Task: estimate the r²SCAN+rVV10 result for tetragonal Cd2AsBr (I-42d).
Answer: larger of the average electron and hole effective masses 1.05 m₀

Task: estimate the r²SCAN+rVV10 result for Ba$_3$PbS$_4$ (Pm$\bar{3}$m).
Answer: larger of the average electron and hole effective masses 0.31 m₀